Q: What does PBE0@PBE give for a nanosheet of ZrSn3S8 in C2/m, #12 (1 layer)?
A: The calculated smallest direct gap is 2.965 eV.

Task: estimate the DFT (PBEsol) result for Al3InPAs3 in Amm2.
Answer: atomic volume 23.5 Å³ per atom

Q: What does PBE+D3(BJ) give for a sheet of skippenite (Bi2Se2Te) in R-3m (3 layers)?
A: The E_vac − E_VBM is 5.42 eV.

Task: estimate the DFT-LDA result for the (11-20) surface of B2NP in R3m (7.3 Å film).
Answer: E_vac − E_VBM 5.26 eV

Q: What does DFT-LDA give for HfZrGa in Ima2, #46 (remark: doubtful: it includes the strain energy of another functional's geometry)?
A: The heat of formation is -0.45 eV per atom.

Task: estimate the PBE0 result for a Cl-on-Te substitution (ClTe) in ordered Mg0.75Zn0.25Te in P-43m, #215 (1 in 16) (remark: doubtful: the k-mesh, or the interpolation on it, may be too coarse).
Answer: calculated widest DOS gap near the Fermi level E_F 2.310 eV

Q: What does PET-OMat-S (machine-learned potential) give for a Fe-on-Ir substitution (FeIr) in IrCo3Si4 in R3, #146 (1 in 4)?
A: The ΔE_sub is -0.03 eV.

Q: What does PW91 give for the MnP-type PtSi (010) surface (9.1 Å film)?
A: The work function φ is 5.03 eV.
When PtSi (Pnma) is measured, the work function is 5.4 eV (approximate mid-value of reported values).